Simulation summary

Crystal	Symmetry	System	Method	Remark	Result
fluorinated MgO(111), with 13.1 bridging F per nm²	-	surface O atom (bonded to 6 Mg; 2.2 Å below the surface's top heavy atom; one of 12 alike)	r2SCAN+rVV10	-	d_O-Mg 2.10 Å
gaseous CuClBr	-	name: bromochlorocopper	PBE0-D3(BJ)//ωB97X-D3(BJ)	not checked against measurements; the double hybrid and the other functionals disagree	EA_v 3.91 eV; electron affinity (adiabatic) 3.94 eV; vertical detachment energy (VDE) of the anion 4.07 eV
yttrium aluminum garnet (Y₃Al₅O₁₂)	-	Ta substituting for Y (Ta_Y)	r²SCAN	the spin is unsure	N_unpaired (q = +2) 0.0; N_unpaired (q = +1) 1; N_unpaired (q = 0) 2; N_unpaired (q = -1) 1; local magnetic moment on the Ta atom in charge state +1, within its PAW sphere 0.73 μ_B; local magnetic moment on the Ta atom in charge state 0, within its PAW sphere 1.40 μ_B
gas-phase dissociative ionization e⁻ + MePO3H2 → PO(OH)2⁺ + CH3 + 2 e⁻	-	parent molecule: methylphosphonic acid	B2GP-PLYP-D3(BJ)//ωB97X-D3(BJ)	not checked against measurements	E_th (thermochemical, 0 K) 11.94 eV
β-Si₃N₄(0001) with mixed NH₂ (6.0 per nm²) and NH (6.0 per nm²) termination	-	reaction N-H* + Sn(NMe2)4 → N-Sn(NMe2)3* + HNMe2 (first ligand exchange), 1.50 nm² cell	transition-state theory on ωB97M-V//r2SCAN+rVV10	r2SCAN+rVV10 missed its lab check on barriers; a higher saddle may lie on the way	log10 of the rate constant in s⁻¹ from the adsorbed state at 100 °C -1.9; log10 of the rate constant in s⁻¹ from the adsorbed state at 200 °C 1.3; log10 of the rate constant in s⁻¹ from the adsorbed state at 300 °C 3.3; log10 of the rate constant in s⁻¹ from the adsorbed state at 400 °C 4.7
clean Ge(001)-2×1	-	reaction AsH3(g) → AsH2* + H* (dissociative adsorption) at the two atoms of one dimer (bare Ge and bare Ge), 2.56 nm² cell	transition-state theory on r2SCAN+rVV10	this method missed its lab check on barriers	lg(r/s⁻¹) per free surface site, gas → TS, 1 Torr, 300 °C 3.1; lg(r/s⁻¹) per free surface site, gas → TS, 1 Torr, 400 °C 3.0; lg(r/s⁻¹) per free surface site, gas → TS, 1 Torr, 500 °C 2.9; log10 of the rate constant in s⁻¹ from the adsorbed state at 300 °C 6.9; log10 of the rate constant in s⁻¹ from the adsorbed state at 400 °C 7.7; log10 of the rate constant in s⁻¹ from the adsorbed state at 500 °C 8.3
amorphous Ga2O3	-	Ga atom (bonded to 5 O; to 4 O without the defect; 3.77 Å from the defect) at an O vacancy holding one H (charge +1; as H on metal; the missing O was bonded to 3 Ga; nearest metals Ga at 1.7 Å, Ga at 1.9 Å, Ga at 2.1 Å, Ga at 3.3 Å and Ga at 3.4 Å)	LAK on r2SCAN geometries	such values missed their lab check; a learned potential made the glass	C_Q(⁷¹Ga) 7.9 MHz
InGaZnO₄ with an amorphous structure	-	O atom (of a hydroxyl; neighbours Zn at 2.04 Å (which has 5 O), Ga at 2.17 Å (6 O), In at 2.32 Å (6 O); H at 0.986 Å; 0.99 Å from the defect) at interstitial H (charge +1; as a hydroxyl; nearest metals Zn at 2.2 Å, In at 2.6 Å, Ga at 2.7 Å, In at 2.8 Å and Ga at 2.9 Å)	r²SCAN	such values missed their lab check; a learned potential made the glass	C_Q (e²qQ/h) of ¹⁷O -4.89 MHz; η (EFG) 0.53
wurtzite GaN with 16.7% Lu on the cation sublattice	-	(0001) film at +3% biaxial strain, one quasi-random Ga40Lu8N48 cell, uniform polarization reversal through the layered hexagonal structure	LDA	the same calculation in r2SCAN+rVV10 missed its lab check; real films switch at far lower fields	E_c (intrinsic, max. path slope, forward) 26.2 MV/cm; theoretical intrinsic coercivity from the steepest slope of the polarization-reversal path, backward 26.3 MV/cm
the gas-phase oxidative addition Ir(acac)(CO) + H2O → IrH(acac)(OH)(CO)	-	acac: acetylacetonate	PBE0-D3(BJ)//ωB97X-D3(BJ)	the same calculation in ωB97M-V missed its lab check on activation energies	ΔH‡ (298 K, singlet path, vs. separated reactants) -52.9 kJ mol⁻¹
polar orthorhombic HfO₂ (space group 29) with cation-site Gd at 6.25% and compensating O vacancies on 1.56% of the O sublattice	-	(001) film at +1% biaxial strain, one quasi-random Hf30Gd2O63 cell	r2SCAN+rVV10	not checked against measurements	orientationally averaged static dielectric constant, clamped cell 22.2; κ along the surface normal of the film (static, fixed strain) 23.1; average high-frequency dielectric constant ε_∞ 4.68; static dielectric constant along the long a axis at fixed strain 19.5; static dielectric constant along b at fixed strain 24.0; static dielectric tensor component ε_33 at fixed strain, with 3 along the polar axis c 23.1
gaseous MoCl2(NH2)	-	name: amidodichloromolybdenum	ωB97X-D3(BJ)	-	zero-point energy 0.754 eV; ω_min (harmonic) 98 1/cm; largest harmonic wavenumber 3643 1/cm
gas-phase reaction RuCpI(CO)2 → RuI(CO)2 + Cp	-	-	a collision-limit estimate on PBE0-D3(BJ)	not checked against measurements	log₁₀ of the upper-bound high-pressure-limit rate coefficient in s⁻¹ at 200 °C -18.2; log₁₀ of the upper-bound high-pressure-limit rate coefficient in s⁻¹ at 300 °C -11.3; log₁₀ of the upper-bound high-pressure-limit rate coefficient in s⁻¹ at 400 °C -6.5
Ru/Si-terminated CsCl-type RuSi(110) with one Ru atom replaced by Zn at a depth of 0.2 Å	-	-	r2SCAN+rVV10 on rescaled rev-vdW-DF2 geometries	the same calculation in rev-vdW-DF2 missed its lab check on pure metals	E_sub (Zn replacing Ru, solid Zn and Ru as references) 1.31 eV; E_segr from a like site at 4.2 Å depth to this site (negative if exothermic) -1.79 eV
the reaction AlH(CH3)2Cl* → AlH(CH3)2* + Cl* on Al-terminated RuAl(100)	-	-	rev-vdW-DF2	this method puts whole depositions too far uphill	ΔE of reaction with adsorbates at infinite separation 0.02 eV
AlF overlayer on the Al-terminated (110) face of γ-TiAl	-	1.37 nm² cell	RPBE//rev-vdW-DF2	not checked against measurements; at best metastable in rev-vdW-DF2	coverage-averaged adsorption energy at 11.7/nm², per adsorbate, negative when stable -1.53 eV
O at the asymmetric 35.4° grain boundary (1 -4 1)/(-11 -4 5) (Σ27) in bcc Mo	-	lowest arrangement found, 1.58 solute atoms per nm²	PBEsol + Landauer transport	the same calculation in r2SCAN missed its lab check on pure metals' clean boundaries; the solute changed the boundary's structure	solute-induced increase in specific grain boundary resistance 0.103 fΩ m²; AR 1.01 fΩ m²; mean reflection coefficient for electrons arriving from the (1 4̄ 1) grain 56.3 %; mean reflection coefficient for electrons arriving from the (1̄1 4̄ 5) grain 55.7 %; ballistic Landauer conductance per unit area 0.5538 ×10¹⁵ S/m²
TiO₂/SiO₂ superlattice (rutile phase, (001) stacking)	-	3 and 1 cation planes in turn, stress-free, space group Amm2, the ideal rutile cell's axes a ≤ b	GGA-PBEsol	the same calculation in PBEsol on the r2SCAN+rVV10 structure missed its lab check	ion-clamped dielectric constant in the a direction 6.12; ε_∞ (E ∥ b) 6.12; c-axis electronic dielectric constant 7.42
Al(C₂H₅) on the mixed aluminum/scandium-terminated Al₃Sc (111) surface	-	-	rev-vdW-DF2	-	Bader net charge Q_ads 0.41 e; ΔΦ upon adsorption (1 adsorbate per 1.16 nm²) -0.17 eV; highest harmonic vibrational frequency of the adsorbate 2986 1/cm
the gas-phase reaction MoHBr3 → MoBr2 + HBr	-	-	r2SCAN-D4//PBE0-D3(BJ)	not checked against measurements	298 K reaction enthalpy 217.9 kJ mol⁻¹
amorphous In-Ga-Zn oxide (In:Ga:Zn = 5:1:3)	-	O atom (bonded to 3 In and 1 Zn at 1.99 to 2.28 Å) (the lower in coupling of 2 such), defect-free, quenched sample 3	LAK on r2SCAN geometries	such values missed their lab check; a learned potential made the glass	C_Q (e²qQ/h) of ¹⁷O -2.70 MHz
hexagonal Lu₈Te	P6̄2m	r2SCAN structure	r2SCAN + spin-orbit coupling	-	ρ₀λ product along a (constant mean free path approximation) 52.1 ×10⁻¹⁶ Ω m²; ρ₀λ product along c (constant mean free path approximation) 10.6 ×10⁻¹⁶ Ω m²; ρ·λ (constant-MFP model, with ρ taken as 3/Tr σ) 22.6 ×10⁻¹⁶ Ω m²
the aqueous oxidation of the Si-Si bond of SiF3-SiH3 (a cluster model of silicon) by HO2⁻	-	3 further explicit waters, etchant at 1 mol/L, multistep oxidation	ωB97M-V/C-PCM//B3LYP-D4	this method missed its lab check; in ωB97M-V/SMD it lies below a neighboring minimum, so is no barrier from that side	ΔG(TS2, 2 H transfers) vs. separated reactants at 25 °C 5.5 kJ mol⁻¹; G(TS4) − G(separated reactants) for Si-O cleavage at 25 °C -45.1 kJ mol⁻¹
gas-phase abstraction Sc(MeCp)3 + H → Sc(cyclo[C(CH2)CHCHCHCH])(MeCp)2 + H2	-	-	transition-state theory with Eckart tunneling on r2SCAN-D4//ωB97X-D3(BJ)	not checked against measurements	log₁₀ of the second-order rate constant (cm³ molecule⁻¹ s⁻¹) in the infinite-pressure limit at 100 °C -10.2; log₁₀ of the second-order rate constant (cm³ molecule⁻¹ s⁻¹) in the infinite-pressure limit at 200 °C -10.4; log₁₀ of the second-order rate constant (cm³ molecule⁻¹ s⁻¹) in the infinite-pressure limit at 300 °C -10.4; log₁₀ of the second-order rate constant (cm³ molecule⁻¹ s⁻¹) in the infinite-pressure limit at 400 °C -10.4
tetragonal ZrO₂	-	Ag in an interstitial position (Agᵢ)	r²SCAN	the spin is unsure; a lower state may be missing	N_unpaired (q = +2) 1; N_unpaired (q = +1) 0.0; N_unpaired (q = -1) 0.0; local magnetic moment on the Ag atom in charge state +2, within its PAW sphere 0.33 μ_B
single-layer Ga₂S₃ with an α-In₂Se₃-type structure	-	relaxed from a polar start, fourfold metal below and sixfold above	r2SCAN+rVV10	not checked against measurements	vacuum-aligned VBM (top-side vacuum, at fractional distance 0.31 from Γ to M) -7.158 eV; CBM at M vs. vacuum (top surface) -4.978 eV
Si₄₄N₆₂H₂₆ supercell representing amorphous SiN:H with 20 at% H	-	reaction Si-H + HF → Si-F + H2 of one molecule with one Si-H bond, at one 1.47 Å bond picked as typical, with the attacked Si bonded to H at 1.47, N at 1.72, N at 1.75 and N at 1.85 Å, and the leaving H to 1 Si, at the transition state	r2SCAN+rVV10	the glass is a bond-switching model	imaginary wavenumber ν̃‡ with the spectator glass atoms fixed 707 1/cm; distance of the departing hydrogen atom from the attacked silicon atom 1.63 Å; r(Si_attacked–F_molecule) 2.14 Å; interatomic distance between the reacting molecule's F and the migrating H 1.14 Å; internuclear distance r between the leaving and transferred H atoms 1.01 Å
isolated Nb⁰–Lu⁰ atom pair	-	lowest electronic state found, classical scattering by the repulsive part of the potential, by centre-of-mass energy	scalar-relativistic PBE0	not checked against measurements	momentum-transfer cross section at 100 eV 4.78 Å²; momentum-transfer cross section at 300 eV 3.15 Å²; momentum-transfer cross section at 1000 eV 1.84 Å²; momentum-transfer cross section at 3000 eV 1.03 Å²
the gas-phase reaction BHEt2 → BHEt + Et	-	-	a collision-limit estimate on PBE0-D3(BJ)	not checked against measurements	log₁₀ of the upper-bound high-pressure-limit rate coefficient in s⁻¹ at 200 °C -24.9; log₁₀ of the upper-bound high-pressure-limit rate coefficient in s⁻¹ at 300 °C -17.0; log₁₀ of the upper-bound high-pressure-limit rate coefficient in s⁻¹ at 400 °C -11.5
reaction Ru(EtCp)(dmpd)* → Ru(dmpd)* + (EtCp)* on Ru(10-15)	-	dmpd: 2,4-dimethylpentadienyl	optB88-vdW//rev-vdW-DF2	the same calculation in rev-vdW-DF2 missed its lab check; DFT didn't follow the whole path; an earlier saddle may be higher	energy barrier for the surface reaction from the adsorbed initial state 0.04 eV; E_TS − E(gas-phase reactant) -4.13 eV
isolated In⁰–W⁰ atom pair	-	lowest electronic state found, positive if the W end is positive	scalar-relativistic r2SCAN	-	electric dipole moment at an internuclear distance of 1.5 Å 2.79 D; electric dipole moment at an internuclear distance of 1.6 Å 2.39 D; electric dipole moment at an internuclear distance of 1.8 Å 1.54 D; electric dipole moment at an internuclear distance of 2 Å 0.99 D; electric dipole moment at an internuclear distance of 2.2 Å 1.08 D; electric dipole moment at an internuclear distance of 2.4 Å 0.35 D
amorphous indium-zinc oxide (1:2 In:Zn)	-	Zn atom (bonded to 4 O at 1.98 to 2.11 Å), defect-free, quenched sample 2	LAK on r2SCAN geometries	such values missed their lab check; a learned potential made the glass	⁶⁷Zn C_Q 26.7 MHz